According to r2SCAN ΔSCF on r2SCAN+rVV10 geometries, a surface P atom (bonded to In, and to 3 O of the adsorbate; 0.5 Å above the adsorbate-free surface's top heavy atom) beside reacted RuO4 (split into O3Ru (on In and P) and O (on In and P)) on clean InP(110) surface (adsorption density 0.68 nm⁻²) (remark: its lab check passed, but had no case like this; other products may be lower) has a P 2p3/2 core ionization energy (relative to the vacuum level of the surface with no adsorbate, calibrated using one experimental peak) of 137.32 eV, a P 2p3/2 core-level shift with respect to the substrate line of 4.00 eV, an initial-state P 2p3/2 chemical shift referenced to the substrate signal of 2.70 eV and a final-state contribution to the P 2p3/2 core-level shift relative to the substrate peak of 1.30 eV. At the PBEsol ΔSCF on r2SCAN+rVV10 geometries level, a P atom (bonded to 3 H, and to Al of the surface) of intact adsorbed PH3 on AlN(0001), with three F for every four top Al atoms (coverage 1.00 per nm²) (remark: its lab check passed, but had no case like this; the slab has an unscreened polarization field; the slab's own field lowers the top's lines by roughly 0.55 eV against the substrate's; a bond of the surface opens) shows a P 2p3/2 core ionization energy (relative to the vacuum level of the surface with no adsorbate, calibrated using one experimental peak) of 137.15 eV. At the HSE06 ΔSCF on r2SCAN+rVV10 geometries level, a P atom (in ClP; bonded to Cl, and to 2 O of the surface) of the adsorbed product of the step O-H* + O-PCl2* → (O)2PCl* + HCl (earlier: PCl3 binds at O-H and loses Cl as HCl) on amorphous SiO2 with 4.1 OH per nm² (coverage 0.69 per nm²) (remark: its lab check passed, but had no case like this; one small patch, and a learned potential made the glass; the surface is metastable, as it has a lower form; the product may have lower forms) shows a P 2p3/2 core ionization energy (relative to the vacuum level of the surface with no adsorbate, calibrated using one experimental peak) of 139.47 eV. At the PBEsol ΔSCF on HSE06 geometries level, an added P atom (bonded to 3 O at 1.60 to 1.64 Å; 5.1 Å into the amorphous GeO2 from the interface) at a Ge dangling bond (backed by three O) with P in place of the Ge (charge 0; 5.1 Å into the amorphous GeO2 from the interface) in a stack of crystalline Ge(001) with a nitrided GeO2 overlayer (remark: atoms' shifts narrowly missed their lab check; one small model of the interface) shows a Ge-VBM-referenced P 2p3/2 binding energy Eb with single-line calibration to experiment of 132.10 eV. At the r2SCAN ΔSCF on r2SCAN+rVV10 geometries level, a P atom (bonded to 3 H, and to W of the surface) of intact adsorbed PH3 on adsorbate-free W (110) facet (adsorption density 0.88 nm⁻²) (remark: its lab check passed, but had no case like this; at best metastable, as a reacted form is lower) shows a BE(P 2p3/2) relative to the Fermi edge with single-line experimental calibration of 130.64 eV.